DFT results

Within r²SCAN, interstitial Be (Be_i) diffusion in palladium silicide [#189] is found to have a Bader charge on Be in the most stable configuration of 1.49 e, a magnetic moment of Be in the lowest-energy state of 0 μB, a ground-state relaxation volume of 9.0 Å³, a closest Be-Pd contact in the lowest-energy structure of 2.30 angstrom and a closest Be-Si contact in the lowest-energy structure of 2.43 angstrom.
Within RPBE on r2SCAN+rVV10 geometries, a shorted capacitor of wurtzite Al0.67Sc0.33N (0001) between Pt(111) electrodes (8 cation planes thick, ordered alloy with zigzag chains of the rarer cation, fcc Pt strained to fit the film, abrupt single-domain model, with Ru in place of the metal of the electrode's first plane at its top interface, polarized away from the top interface) (remark: not checked against measurements; an electrode reconstructed) is found to have a shift of the top interface's electron barrier from the unmodified interface's of -0.23 eV.
CH3O on the COD-covered Ru(0001) surface (1.3 COD nm⁻²) (1.59 nm² cell, cod: 1,5-cyclooctadiene) was studied in r2SCAN+rVV10//rev-vdW-DF2 (remark: the same calculation in rev-vdW-DF2 missed its lab check on clean surfaces), where its ΔEf (vs. CH4(g), H2O(g), H2(g)) equals 0.46 eV.
Within r2SCAN+rVV10, a C atom (bonded to 3 H and Ga, and to Al of the surface; C-Ga 2.00 Å, C-surface Al 2.13 Å) of intact adsorbed GaMe3 on AlN(0001) with a 3:4 ratio of adsorbed F to top-layer Al (θ = 1.00 nm⁻²) (remark: the slab has an unscreened polarization field; at best metastable, as a reacted form is lower; a bond of the surface opens) is found to have a minimum C–H bond length of 1.10 angstrom, a longest C–H bond of 1.11 angstrom and a height relative to the topmost heavy atom of the surface before adsorption of 0.4 angstrom.
Within RPBE on r2SCAN geometries, V on Al's site in TiAl3 [I4/mmm] (the lowest of the inequivalent sites, rich limits set by the pure elements or spontaneous vacancies, ignoring other compounds) (remark: not checked against measurements) is found to have a V impurity formation energy in the Ti-rich limit, referenced to bulk V of 0.25 eV and a V impurity formation energy in the Al-rich limit, referenced to bulk V of 0.77 eV.
Within PBE0-D3(BJ)//ωB97X-D3(BJ), an intermediate in the gas-phase formation of Pt(CH2CHCH2)Cl and Si(CH2CHCH2)(CH3)3 from Pt(CH2CHCH2)2 and SiCl(CH3)3 via ligand exchange (S = 0, its only reacting bonds being the original Pt–C and the newly formed Pt–Cl) (remark: not checked against measurements) is found to have an enthalpy at 298 K with respect to the infinitely separated reactants of 43.7 kJ mol⁻¹.
Within r2SCAN+rVV10//rev-vdW-DF2, the reaction Al(N(CH3)2)(iPr-amd)* → Al(N(CH3)2)* + iPr-amd* on Al/Cu-terminated η2-CuAl(001) (axes b < c < a) (iPr-amd: N,N'-diisopropylacetamidinate) (remark: this method puts whole depositions too far uphill) is found to have a reaction energy relative to isolated adsorbed species, without coadsorbate interactions of -0.13 eV.
Sn substituting for Zn in zinc telluride (q = 0, Sn displaced into an interstitial–vacancy-like geometry, n_def = 1 × 10²⁰ cm⁻³) was studied in r2SCAN + T-matrix and Boltzmann transport (remark: this method missed its lab check), where its lattice thermal conductivity κL at 300 K for a boundary mean free path of 20 nm equals 2.16 W m-1 K-1, its lattice thermal conductivity κL at 300 K for a boundary mean free path of 100 nm equals 3.73 W m-1 K-1 and its lattice thermal conductivity κL at 300 K for a boundary mean free path of 1000 nm equals 6.15 W m-1 K-1.
Within r2SCAN+rVV10, a surface O atom (bonded to 2 Al, and to W of the adsorbate; 0.1 Å above the adsorbate-free surface's top heavy atom) beside intact adsorbed WF6 on bare amorphous Al2O3 substrate (θ = 0.90 nm⁻²) (remark: one small patch, and a learned potential made the glass; partly dissociated, with a bond stretched by over 18%; at best metastable, as a reacted form is lower) is found to have a minimum O–Al bond length of 1.79 angstrom, a longest O–Al bond of 1.96 angstrom and a surface–adsorbate O–W bond length of 1.92 angstrom.
Within rev-vdW-DF2 on r2SCAN+rVV10 geometries, the reaction Si-Si + HBr → Si-Br + H-Si of one molecule with one Si-Si bond in hydrogenated amorphous silicon carbide (SiC:H) with 42% H (modelled as Si40C44H60) (lowest found in a search over such bonds) (remark: barely checked against measurements; the glass is a bond-switching model; probably about 0.2 eV too low, to judge by coupled cluster on molecules) is found to have an energy of the activated complex relative to the free gas and the bare glass of 1.24 eV.
Within PW6B95-D3(BJ)//ωB97X-D3(BJ), the gas-phase formation of SiH(NH2)3 and HCl from SiHCl(NH2)2 and NH3 by protonolysis is found to have an enthalpy change of the reaction at 298 K of 46.1 kJ mol⁻¹.
a 5-atom Fe cluster on bare TiC(100) (lowest heaped or upright form) was studied in r2SCAN+rVV10, where its d_min(Fe-Fe) in the cluster equals 2.34 angstrom, its shortest adsorbate–C(surface) distance equals 1.87 angstrom, its overall charge state of the cluster from Bader charge analysis equals 0.77 e, its sum of the Hirshfeld spin moments of the cluster atoms equals 13.9 μB and its E_adh (vs. isolated cluster at its as-adsorbed geometry, positive if bound) equals 8.62 eV.
P segregant at the Al-terminated Ir(111)/α-Al2O3(0001) coincidence interface (areal solute density 1/0.77 nm⁻², commensurate 3:1 surface cells, θ = 30°, ε(Al2O3) = -1.1%, -1.1%) was studied in r²SCAN (remark: not checked against measurements; an idealized interface, with no sites tried inside the Al2O3; the cell's two interfaces act on each other across the thin layer), where its solute segregation energy to the lowest-energy site from a substitutional site in bulk Ir (negative if bound) equals -1.27 eV.
Within GGA-PBEsol, the polar Pca2₁ phase of ZrO2 with 6.25 cat.% Ca and 6.25 cat.% W (no applied stress, Zr28Ca2W2O64 quasirandom supercell (one configuration), homogeneous reversal via polar-spacer layer interchange) (remark: not checked against measurements) is found to have a barrier height for polarization switching of 28.8 meV per formula unit, an energy of the switched state relative to the initial state, with the dopant sites unchanged of -3.3 meV per formula unit and a Psp (half the switching charge along c) of 53.7 μC/cm².
Within RPBE ΔSCF on r2SCAN+rVV10 geometries, a Cl atom (bonded to Si, and to Al of the surface; one of 2 alike) of intact adsorbed SiHCl3 on pristine Al(111) (θ = 0.91 nm⁻²) (remark: not checked against measurements; partly dissociated, with a bond stretched by over 18%; at best metastable, as a reacted form is lower) is found to have a Cl 2p3/2 binding energy shift relative to Cl bonded to Si in gas-phase SiHCl3 (work function of the adsorbate-free surface added) of -3.80 eV.
A C atom (bonded to 3 H and C; one of 4 alike) of intact adsorbed Zr(NEtMe)4 on (-111)-oriented monoclinic ZrO2 after surface hydroxylation (4.5 × 10¹⁴ OH/cm² in bridging sites) (θ = 0.75 nm⁻²) was studied in r2SCAN ΔSCF on r2SCAN+rVV10 geometries (remark: its lab check passed, but had no case like this; a bond of the surface opens), where its C 1s BE (vs. E_vac of the adsorbate-free surface, one-point calibration to experiment) equals 289.37 eV.